[r²SCAN+rVV10] Li(100) (Im-3m)/TiSi2(010) (Cmcm) junction: shortest nearest-neighbor distance across the interface = 2.57 Å, contact potential difference = -2.32 eV
[r²SCAN+rVV10] P63/mcm Hf5Si3(0001) on Fm-3m Cu(111): W_sep = 3.42 J/m^2, shortest nearest-neighbor distance across the interface = 2.32 Å, contact potential difference = -1.88 eV
[r²SCAN+rVV10 with HSE06 band edges] KYS2(0001) (R-3m)/ZrO2(111) (Fm-3m) stack: valence band discontinuity ΔEv (positive if higher in the film) = 4.33 eV, conduction band discontinuity ΔEc (positive if higher in the film) = 2.58 eV
[r²SCAN+rVV10 with HSE06 band edges] Al(100) (Fm-3m)/IrP3(100) (Im-3) interface (remark: this method failed a lab check: a barrier's change between two metals on one substrate): φBn = 1.28 eV, φBp = -0.580 eV
[DFT (r2SCAN)] (010) monoclinic Ti5Te8 surface (#12): electron work function = 4.60 eV
[r²SCAN+rVV10 with HSE06 band edges] I4/mmm La2O2Te(101) on P-4m2 AlGaAs2(100) [zincblende (110)]: valence band discontinuity ΔEv (positive if higher in the film) = 0.587 eV, conduction band discontinuity ΔEc (positive if higher in the film) = 1.45 eV
[r²SCAN+rVV10] I-43m Li3NbO4(100) on I41/amd BaCu2O2(001): W_sep = 1.02 J/m^2, shortest nearest-neighbor distance across the interface = 1.91 Å, potential step due to the interface dipole = 0.869 eV
[HSE06+SOC] interface of GaAsSb (Sb content 75%) with Al0.4375Ga0.5625As0.5Sb0.5, pseudomorphic on GaAs0.25Sb0.75(001): conduction band discontinuity ΔEc (positive if higher in the second layer) = 0.265 eV, valence band discontinuity ΔEv (positive if higher in the first layer) = 0.313 eV, theoretical energy gap of the first layer = 0.570 eV, theoretical energy gap of the second layer = 1.15 eV